First-principles data

Q: What does RPBE//r2SCAN+rVV10 give for a rearranged OH-bearing amorphous SiO2 surface at an adsorbed HF coverage of 1.4 nm⁻² (periodic surface cell, 1.45 nm² in area) (remark: a rebuilt layer, which a real surface needn't reach; one patch of a glass that a learned potential made)?
A: The E_vac(modified) − E_vac(unmodified), each relative to the potential deep in the slab is 0.23 eV.

Q: What does r2SCAN+rVV10 give for the initially bare amorphous HfO2 surface after substitution of 2 F for each of 0.8 O atoms per nm² (periodic surface cell, 1.20 nm² in area) (remark: one patch of a glass that a learned potential made)?
A: The E_vac(modified) − E_vac(unmodified), each relative to the potential deep in the slab is 0.30 eV.

Q: What does rev-vdW-DF2//r2SCAN+rVV10 give for initially bare Si0.5Ge0.5(100), with buckled dimers (p(2×2)), after adsorbing 3.3 HF per nm² (periodic surface cell, 1.23 nm² in area) (remark: one random arrangement of the alloy; r2SCAN+rVV10 missed its lab check on level shifts)?
A: The E_vac(modified) − E_vac(unmodified), each relative to the potential deep in the slab is 0.49 eV.

Task: estimate the HSE06//r2SCAN+rVV10 result for AlN(10-10), with one OH on each top Al and one H on each top N, after adsorbing 4.3 HCl per nm² (periodic surface cell, 0.93 nm² in area) (remark: a rebuilt layer, which a real surface needn't reach; the starting surface has a lower form).
Answer: E_vac(modified) − E_vac(unmodified), each relative to the potential deep in the slab 1.71 eV

Q: What does r2SCAN+rVV10 give for Si(100) 2×1 with both atoms of every dimer bearing one H, and Cl in place of 0.8 H per nm² (periodic surface cell, 1.18 nm² in area) (remark: this method missed its lab check on level shifts)?
A: The E_vac(modified) − E_vac(unmodified), each relative to the potential deep in the slab is 0.21 eV.

Q: What does rev-vdW-DF2//r2SCAN+rVV10 give for initially clean monoclinic ZrO2(-111) with 10.5 × 10¹⁴ O atoms per cm² replaced, each by 2 F atoms (periodic surface cell, 1.33 nm² in area) (remark: a rebuilt layer, which a real surface needn't reach)?
A: The E_vac(modified) − E_vac(unmodified), each relative to the potential deep in the slab is 1.87 eV.

Q: What does r2SCAN+rVV10 give for initially bare amorphous InGaZnO4, after replacing 6.0 O per nm² by 2 Br each (1.16 nm² cell) (remark: a rebuilt layer, which a real surface needn't reach; one patch of a glass that a learned potential made)?
A: The E_vac(modified) − E_vac(unmodified), each relative to the potential deep in the slab is 0.63 eV.

Task: estimate the RPBE//r2SCAN+rVV10 result for bare GaN(10-10) following fluorine adsorption, 12.2 × 10¹⁴ cm⁻² F added (periodic surface cell, 0.99 nm² in area) (remark: a rebuilt layer, which a real surface needn't reach).
Answer: E_vac(modified) − E_vac(unmodified), each relative to the potential deep in the slab 1.88 eV

Q: What does rev-vdW-DF2//r2SCAN+rVV10 give for monolayer MoS2, after replacing 0.7 S per nm² by 2 O each (1.40 nm² cell)?
A: The E_vac(modified) − E_vac(unmodified), each relative to the potential deep in the slab is 0.34 eV.

Q: What does rev-vdW-DF2//r2SCAN+rVV10 give for an initially clean α-MoO3(010) slab in which 3.1 oxygen atoms per nm² have each been exchanged for 2 F (periodic surface cell, 1.29 nm² in area) (remark: a rebuilt layer, which a real surface needn't reach; the slab may be too thin)?
A: The E_vac(modified) − E_vac(unmodified), each relative to the potential deep in the slab is -0.36 eV.

Q: What does RPBE//r2SCAN+rVV10 give for Ge(100)-p(2×2) + 1.6 N/nm², adsorbed on the bare buckled-dimer surface (periodic surface cell, 1.28 nm² in area) (remark: a rebuilt layer, which a real surface needn't reach; r2SCAN+rVV10 missed its lab check on level shifts)?
A: The E_vac(modified) − E_vac(unmodified), each relative to the potential deep in the slab is -0.03 eV.

Task: estimate the r2SCAN+rVV10 result for restructured pre-fluorinated wurtzite ZnO(10-10) carrying F, following adsorption of 3.0 HF nm⁻² (periodic surface cell, 1.34 nm² in area) (remark: a rebuilt layer, which a real surface needn't reach).
Answer: E_vac(modified) − E_vac(unmodified), each relative to the potential deep in the slab -0.51 eV

Task: estimate the RPBE//r2SCAN+rVV10 result for α-Al2O3(0001) following HBr adsorption on the bare surface to θ = 2.9 nm⁻² (periodic surface cell, 1.37 nm² in area).
Answer: E_vac(modified) − E_vac(unmodified), each relative to the potential deep in the slab 1.94 eV

Task: estimate the HSE06//r2SCAN+rVV10 result for hydroxylated anatase TiO2 (001) slab, 4.7 terminal OH per nm², 1.6 OH per nm² replaced by F (periodic surface cell, 1.28 nm² in area) (remark: a rebuilt layer, which a real surface needn't reach).
Answer: E_vac(modified) − E_vac(unmodified), each relative to the potential deep in the slab 0.38 eV

Q: What does HSE06//r2SCAN+rVV10 give for diamond (100) surface, initially bare with (2×1) symmetric dimers, with 15.8 × 10¹⁴ O atoms/cm² adsorbed (periodic surface cell, 1.01 nm² in area) (remark: a rebuilt layer, which a real surface needn't reach; r2SCAN+rVV10 missed its lab check on level shifts; r2SCAN+rVV10's magnetism here may be an artefact)?
A: The E_vac(modified) − E_vac(unmodified), each relative to the potential deep in the slab is 3.10 eV.

Q: What does RPBE//r2SCAN+rVV10 give for (111)-oriented bixbyite-phase In2O3 with HCl adsorbed on its previously bare surface at an areal density of 6.8 nm⁻² (periodic surface cell, 1.78 nm² in area) (remark: a rebuilt layer, which a real surface needn't reach)?
A: The E_vac(modified) − E_vac(unmodified), each relative to the potential deep in the slab is 1.45 eV.

Task: estimate the rev-vdW-DF2//r2SCAN+rVV10 result for F-substituted β-Si3N4(0001) (6.0 F/nm² and 6.0 NH/nm² before substitution, 2.0 N/nm² removed, 3 F added per N removed) (periodic surface cell, 1.50 nm² in area) (remark: a rebuilt layer, which a real surface needn't reach).
Answer: E_vac(modified) − E_vac(unmodified), each relative to the potential deep in the slab 0.54 eV

Q: What does HSE06//r2SCAN+rVV10 give for initially bare InP(110), after adsorbing 0.7 HBr per nm² (1.47 nm² cell) (remark: r2SCAN+rVV10 missed its lab check on level shifts)?
A: The E_vac(modified) − E_vac(unmodified), each relative to the potential deep in the slab is 0.30 eV.

Q: What does rev-vdW-DF2//r2SCAN+rVV10 give for MgO(111) pre-hydroxylated to 13.1 bridging OH/nm², with 1.1 OH/nm² subsequently displaced by Cl (periodic surface cell, 0.92 nm² in area)?
A: The E_vac(modified) − E_vac(unmodified), each relative to the potential deep in the slab is 0.91 eV.

Q: What does rev-vdW-DF2//r2SCAN+rVV10 give for the hydroxylated β-Ga2O3(010) surface (5.8 terminal OH nm⁻², 5.8 bridging OH nm⁻²) after substitution of F for 5.8 OH nm⁻² (periodic surface cell, 1.37 nm² in area)?
A: The E_vac(modified) − E_vac(unmodified), each relative to the potential deep in the slab is 1.42 eV.

Task: estimate the RPBE//r2SCAN+rVV10 result for the rearranged hydroxylated (OH-terminated) hexagonal La2O3(0001) surface at an adsorbed HCl coverage of 0.8 nm⁻² (periodic surface cell, 1.20 nm² in area).
Answer: E_vac(modified) − E_vac(unmodified), each relative to the potential deep in the slab 0.96 eV